Computed values

transition-state theory on HSE06-D3(BJ)//r²SCAN+rVV10 with a ωB97M-V cluster correction run on amorphous SiO2 with 2.1 OSiMe3 and 2.1 OH per nm², etch step (*O)3Si(OH) + HF(g) + HF(g) → (*O)3SiF + HF(g) + H2O(g) (HF replacing OH, with a second HF as the proton's relay), at the Si that starts bonded to O at 1.60, O at 1.61, O at 1.62 and O at 1.65 Å, whose 1.62 Å bond breaks, 1.45 nm² cell (remark: r2SCAN+rVV10 missed its lab check on barriers; one patch of a glass that a learned potential made; one site of one small amorphous model) finished: log10 of the rate constant of crossing the barrier in s⁻¹ (from the adsorbed state, 25 °C) = -3.9, log10 of the rate constant of crossing the barrier in s⁻¹ (from the adsorbed state, 250 °C) = 3.1, log10 of the rate constant of crossing the barrier in s⁻¹ (from the adsorbed state, 600 °C) = 6.9
transition-state theory on r²SCAN+rVV10 run on Ge(100)(2×1) with two F atoms per dimer (one on each Ge), etch step (*Ge)GeF3 + HF(g) → *GeH + GeF4(g) (HF breaking the last Ge-Ge back bond; once the site has reacted with 2 F2), 1.28 nm² cell (remark: this method missed its lab check on barriers; other bonds change too) finished: log10 of the rate constant of crossing the barrier in s⁻¹ (from the adsorbed state, 600 °C) = 2.0
transition-state theory on HSE06-D3(BJ)//r²SCAN+rVV10 with a CCSD(T) cluster correction run on otherwise H-covered Si(110), reaction Ga(CH3)2* + H* → GaCH3* + CH4(g) (elimination from an adsorbed fragment; the group's CH3 leaves with the other site's H, and its Ga atom bonds to that site) at two bonded surface atoms (Si-Ga(CH3)2 and Si-H), 1.25 nm² cell (remark: not checked against measurements) finished: log10 of the rate constant of crossing the barrier in s⁻¹ (400 °C) = -4.4, log10 of the rate constant of crossing the barrier in s⁻¹ (600 °C) = -0.4, log10 of the rate constant of crossing the barrier in s⁻¹ (800 °C) = 2.1, log10 of the rate constant of crossing the barrier in s⁻¹ (1000 °C) = 3.8
transition-state theory on HSE06-D3(BJ)//r²SCAN+rVV10 run on clean α-Al2O3(0001) surface, ligand transfer O* + Hacnac → O-H* + acnac* (acnac = 4-iminopent-2-en-2-olate), which hands acnac to a top Al atom (originally bonded to 3 O), 1.37 nm² cell (remark: not checked against measurements) finished: log10 of the rate constant of crossing the barrier in s⁻¹ (from the adsorbed state, 150 °C) = 8.3, log10 of the rate constant of crossing the barrier in s⁻¹ (from the adsorbed state, 250 °C) = 9.2, log10 of the rate constant of crossing the barrier in s⁻¹ (from the adsorbed state, 350 °C) = 9.8
transition-state theory on HSE06-D3(BJ)//r²SCAN+rVV10 run on uncovered monoclinic HfO2 (-111), ligand transfer O* + SOF2 → O-SOF* + F*, which hands F to a top Hf atom (originally bonded to 6 O), 1.31 nm² cell (remark: not checked against measurements) finished: log10 of the rate constant of crossing the barrier in s⁻¹ (from the adsorbed state, 150 °C) = 11.9, log10 of the rate constant of crossing the barrier in s⁻¹ (from the adsorbed state, 250 °C) = 12.1, log10 of the rate constant of crossing the barrier in s⁻¹ (from the adsorbed state, 350 °C) = 12.1
transition-state theory on ωB97M-V//r²SCAN+rVV10 run on unpassivated AlN(10-10) surface, reaction Ti(NMe2)4 → Ti(NMe2)3* + NMe2* (dissociative adsorption), 0.93 nm² cell (remark: r2SCAN+rVV10 missed its lab check on barriers; a lower path may exist; crowded by its periodic images) finished: log10 of the rate constant of crossing the barrier in s⁻¹ (from the adsorbed state, 100 °C) = -2.5, log10 of the rate constant of crossing the barrier in s⁻¹ (from the adsorbed state, 200 °C) = 0.7, log10 of the rate constant of crossing the barrier in s⁻¹ (from the adsorbed state, 300 °C) = 2.8, log10 of the rate constant of crossing the barrier in s⁻¹ (from the adsorbed state, 400 °C) = 4.2
transition-state theory on rev-vdW-DF2//r²SCAN+rVV10 run on β-Si3N4(10-10) with NH2 and NH coverages of 4.5 and 4.5 nm⁻², etch step (*N)3Si(NH2) + HF(g) + H2O(g) → (*N)3SiF + H2O(g) + NH3(g) (HF replacing NH2, with H2O as the proton's relay), 1.32 nm² cell (remark: r2SCAN+rVV10 missed its lab check on barriers; a proton is already shared or passed in the adsorbed state) finished: log10 of the rate constant of crossing the barrier in s⁻¹ (from the adsorbed state, 25 °C) = -0.5, log10 of the rate constant of crossing the barrier in s⁻¹ (from the adsorbed state, 250 °C) = 5.7, log10 of the rate constant of crossing the barrier in s⁻¹ (from the adsorbed state, 600 °C) = 9.2